Crystal & Case & Method & Remark & Result \\
\hline
a free-standing (100) film of 6 cation layers cut from monoclinic (P21/c) Hf0.5Zr0.5O2 & Hf and Zr in alternate planes, with 1 HF taken up on each face per 27 Å² cell & r2SCAN on r2SCAN+rVV10 geometries & not checked against measurements & γ_surf (mean of both faces, relative to the crystal and free HF at 0 K) 0.46 J/m^2; energy measured from the monoclinic (P21/c) bulk and a reservoir of free HF at 0 K 132.4 meV per cation; adsorption energy per HF relative to the bare film (negative if favorable) -2.349 eV \\
freestanding (001)-oriented monoclinic HfO2 (P21/c) thin film with a thickness of 2 cation layers & with 2 H2O taken up on each face per 26 Å² cell & one-shot HSE06 on r2SCAN+rVV10 orbitals and geometries & the same calculation in r2SCAN+rVV10 missed its lab check & γ_surf (mean of both faces, relative to the crystal and free H2O at 0 K) 0.04 J/m^2; adsorption energy per H2O relative to the bare film (negative if favorable) -1.499 eV \\
unsupported 6-cation-layer ZrO2 (001) slab cleaved from the antipolar Pbca phase & indexed on a 10.1 × 5.3 × 5.1 Å cell, with 2 H2O taken up on each face per 53 Å² cell & r2SCAN+rVV10 & this method missed its lab check & γ_surf (mean of both faces, relative to the crystal and free H2O at 0 K) 0.61 J/m^2; adsorption energy per H2O relative to the bare film (negative if favorable) -2.336 eV \\